With r2SCAN shifted to the HSE06 gap, we obtain for orthorhombic CdSeO4 in No. 31 a photon energy hν at the 1 per micron onset of direct absorption of 4.74 eV, a calculated E_onset − Eg of 0.53 eV, a photon energy hν at the 10 per micron onset of direct absorption of 5.58 eV, a linear absorption coefficient (direct transitions, 589 nm) of 0.00 per μm and a maximum theoretical PV efficiency for a 0.5-micrometer-thick absorber (direct absorption only) of 0.0 %. With r2SCAN shifted to the HSE06 gap, we obtain for CsCaHF2 in P4/mmm a photon energy hν at the 1 per micron onset of direct absorption of 5.79 eV, a calculated E_onset − Eg of 0.19 eV, a photon energy hν at the 10 per micron onset of direct absorption of 6.10 eV, a linear absorption coefficient (direct transitions, 589 nm) of 0.00 per μm and a maximum theoretical PV efficiency for a 0.5-micrometer-thick absorber (direct absorption only) of 0.0 %. Calculations on rhombohedral ZnBeS2 in No. 160 with r2SCAN shifted to the HSE06 gap yield a photon energy hν at the 1 per micron onset of direct absorption of 4.54 eV, a calculated E_onset − Eg of 0.65 eV, a photon energy hν at the 10 per micron onset of direct absorption of 5.40 eV, a linear absorption coefficient (direct transitions, 589 nm) of 0.00 per μm and a maximum theoretical PV efficiency for a 0.5-micrometer-thick absorber (direct absorption only) of 0.0 %. Calculations on triclinic C12H12AgK5N2O22S4 in No. 2 with r2SCAN+rVV10 shifted to the HSE06 gap yield a photon energy hν at the 1 per micron onset of direct absorption of 2.86 eV, a calculated E_onset − Eg of 0.00 eV, a photon energy hν at the 10 per micron onset of direct absorption of 2.87 eV, a linear absorption coefficient (direct transitions, 589 nm) of 0.00 per μm and a maximum theoretical PV efficiency for a 0.5-micrometer-thick absorber (direct absorption only) of 5.2 %. With r2SCAN shifted to the HSE06 gap, we obtain for orthorhombic BiP3O9 in No. 20 a photon energy hν at the 1 per micron onset of direct absorption of 6.52 eV, a calculated E_onset − Eg of 0.07 eV, a photon energy hν at the 10 per micron onset of direct absorption of 6.58 eV, a linear absorption coefficient (direct transitions, 589 nm) of 0.00 per μm and a maximum theoretical PV efficiency for a 0.5-micrometer-thick absorber (direct absorption only) of 0.0 %. With r2SCAN shifted to the HSE06 gap, we obtain for KF3 in P212121 a photon energy hν at the 1 per micron onset of direct absorption of 4.36 eV, a calculated E_onset − Eg of 0.01 eV, a photon energy hν at the 10 per micron onset of direct absorption of 4.42 eV, a linear absorption coefficient (direct transitions, 589 nm) of 0.00 per μm and a maximum theoretical PV efficiency for a 0.5-micrometer-thick absorber (direct absorption only) of 0.0 %. Calculations on CaSnI4 in P2/m with r2SCAN+rVV10 shifted to the HSE06 gap yield a photon energy hν at the 1 per micron onset of direct absorption of 3.23 eV, a calculated E_onset − Eg of 0.20 eV, a photon energy hν at the 10 per micron onset of direct absorption of 3.51 eV, a linear absorption coefficient (direct transitions, 589 nm) of 0.00 per μm and a maximum theoretical PV efficiency for a 0.5-micrometer-thick absorber (direct absorption only) of 2.5 %. Calculations on CaLaON in R3m with r2SCAN shifted to the HSE06 gap yield a photon energy hν at the 1 per micron onset of direct absorption of 2.91 eV, a calculated E_onset − Eg of 0.01 eV, a photon energy hν at the 10 per micron onset of direct absorption of 3.39 eV, a linear absorption coefficient (direct transitions, 589 nm) of 0.00 per μm and a maximum theoretical PV efficiency for a 0.5-micrometer-thick absorber (direct absorption only) of 5.6 %.